Simulation summary

Formula, Symmetry, System, Theory, Result
TaNbAs2P2, Cm, +2% uniaxial strain along [001], PBEsol, length of lattice vector a 9.064 Å; b 3.285 Å; c-axis length 13.66 Å; D_calc 7.993 g/cm3; mean nearest-neighbor separation 2.519 Å; smallest first-neighbour distance of niobium 2.582 Å
Sc2MgO4, R3m, at 5 GPa, PBEsol, length of lattice vector a 3.357 Å; c-axis length 25.17 Å; D_calc 3.613 g/cm3; mean nearest-neighbor separation 1.993 Å; smallest first-neighbour distance of oxygen 1.945 Å; longest O bond length in the first coordination shell 2.192 Å
triniobium octabromide, -, sheet, LDA, length of lattice vector a 6.939 Å; mean nearest-neighbor separation 2.582 Å; vertical distance between the top and bottom atoms 3.676 Å
In2GaAlSb4, Fmm2, -, PBE, length of lattice vector a 9.103 Å; b 18.20 Å; c-axis length 12.83 Å; D_calc 5.085 g/cm3; mean nearest-neighbor separation 2.740 Å